Calculations on HfCp(NMe2)3 adsorbed on Ru(0001), with a full layer of H in fcc hollows (coverage 0.99 per nm², reacted: HfC11H24N3 (with H from the surface, unbound)) with vdW-DF2 (remark: not checked against measurements; other products may be lower) yield a reactive adsorption energy from the gas (negative if exothermic) of -1.07 eV.

Calculations on single Cd atom on free-standing pristine h-BN monolayer (TS for passing through the sheet) with r2SCAN+rVV10 yield a magnitude of z relative to the sheet midplane of 0.59 angstrom, a Bader partial charge of cadmium of 0.63 e, a Hirshfeld moment on Cd of 0.00 μB, a spin moment of the whole cell (N↑ − N↓) of 0 μB, a nearest-neighbor Cd–N distance of 2.07 angstrom and a nearest-neighbor Cd–B distance of 2.08 angstrom.

With transition-state theory on HSE06-D3(BJ)//r2SCAN+rVV10 with a CCSD(T) cluster correction, we obtain for the etch step (*Si)(*SiH)2SiH + CF2(g) → (*Si)(*SiH)SiH-CF2-*SiH (CF2 inserting into the Si-Si chain bond) on H-covered Si(110) with one adatom bound to each topmost Si (1.25 nm² surface cell) (remark: r2SCAN+rVV10 missed its lab check on barriers) a log₁₀ of the barrier-crossing rate (s⁻¹ per free site) from the gas phase at 25 °C and 1 Torr of -12.1, a log₁₀ of the barrier-crossing rate (s⁻¹ per free site) from the gas phase at 250 °C and 1 Torr of -6.4, a log₁₀ of the barrier-crossing rate (s⁻¹ per free site) from the gas phase at 600 °C and 1 Torr of -3.2 and a log10 of the rate constant in s⁻¹ for passage from the adsorbed state through the TS at 25 °C of -3.3.

With HSE06 ΔSCF on r2SCAN geometries, we obtain for an O atom (neighbours Ga at 1.76 Å (which has 4 O), Ga at 1.79 Å (4 O)) in amorphous InGaZnO4 of low density (5.53 g/cm³) (defect-free, quenched sample 5) (remark: not checked against measurements; a learned potential made the glass) an O 1s core-level binding energy shift relative to the O average in the defect-free film of -0.69 eV.

Calculations on the second intermediate in the aqueous cleavage of the Ge-Sn bond of Ge(OH)3-SnH3 (a cluster model of GeSn) by water (3 further explicit waters, in pure water, associative path; at this point: with the bond broken and a new group on the center) with B3LYP-D4/C-PCM yield a r(Ge–Sn_leaving) of 4.166 angstrom.

Calculations on a surface Si atom (bonded to 3 N, and to O of the adsorbate; 1.5 Å below the adsorbate-free surface's top heavy atom) beside reacted W(CO)6 (turned into C6H2NO6W (with NH2 from the slab, on Si)) on β-Si3N4(0001) surface with 6.0 NH2 and 6.0 NH groups per nm² (surface coverage 0.67 nm⁻²) with HSE06 ΔSCF on r2SCAN+rVV10 geometries (remark: its lab check passed, but had no case like this; other products may be lower) yield a Si 2p3/2 core-electron binding energy (CEBE) from the adsorbate-free substrate's vacuum level on a scale anchored to one measured line of 105.38 eV and a Si 2p3/2 core-level shift with respect to the substrate line of 0.70 eV.

With B3LYP-D4/C-PCM with no outer waters, we obtain for aqueous-phase [Al(OH)4]− (four-coordinate tetrahedral, total spin 0) a smallest Al–O bond length to a hydroxido ligand of 1.768 angstrom and a largest Al–O(hydroxido) bond distance of 1.773 angstrom.

With PBEsol (partly with r2SCAN force constants) + T-matrix and Boltzmann transport, we obtain for Ag_In in bixbyite In2O3 in #206 (indium site of C2 point symmetry, uncharged defect) (remark: the same calculation in r2SCAN missed its lab check; the change in the bonds probably reaches beyond the atoms calculated) a lattice thermal conductivity at 300 K for a defect concentration of 1 × 10¹⁷ cm⁻³ of 12.8 W m⁻¹ K⁻¹, a κph (T = 300 K, n_def = 1 × 10¹⁸ cm⁻³) of 12.8 W m⁻¹ K⁻¹, a 300 K lattice thermal conductivity at a defect density of 1E19 cm-3 of 12.7 W m⁻¹ K⁻¹, a phononic thermal conductivity at 300 K with 1 × 10²⁰ defects per cubic centimeter of 12.1 W m⁻¹ K⁻¹ and a 300 K lattice thermal conductivity at a defect density of 1E21 cm-3 of 9.28 W m⁻¹ K⁻¹.

Calculations on gaseous GaBr3(PMe3) (name: tribromo(trimethylphosphine)gallium) with ωB97M-V//ωB97X-D3(BJ) yield a weight of Br-centered 4p orbitals in the relaxed anion's excess-electron orbital of 41 %, a weight of Ga-centered 4s orbitals in the relaxed anion's excess-electron orbital of 39 %, a weight of Ga-centered 4p orbitals in the relaxed anion's excess-electron orbital of 13 % and a root-mean-square radius of the excess electron's orbital at the optimized anion geometry of 2.5 angstrom.

With scalar-relativistic MP2, we obtain for the Ga–Hg pair (neutral atoms, isolated) (pair energy minus the sum of the isolated-atom energies, lowest state found) (remark: not checked against measurements) an interatomic potential at 2.4 Å of -0.036 eV and an interatomic potential at 2.6 Å of -0.224 eV.

With rev-vdW-DF2, we obtain for Ti(CH3CH(CH3)O)4(NH2) adsorbed on N/Ti-terminated TiN(100) a net Bader charge of the adsorbate of -1.05 e, an adsorbate-induced work function change, one adsorbate per 1.34 nm² of -0.29 eV and a maximum harmonic vibrational wavenumber of the adsorbate of 3454 cm⁻¹.

Calculations on MoO2Cl2 adsorbed on a full inhibitor layer of iodoethane (bound by EtI + H* → C2H5* + HI; 4.5 per nm²), less one molecule per cell, on amorphous Al2O3 with 7.2 OH/nm² (1.11 nm² periodic slab, gas held at 10 Pa) with transition-state theory on r2SCAN+rVV10 (remark: not checked against measurements; one patch of a glass that a learned potential made; the slab has a lower form; with estimated vibrations) yield a log₁₀ of the equilibrium fractional surface coverage of the undissociated molecule at 400 °C, reactions excluded of -5.0.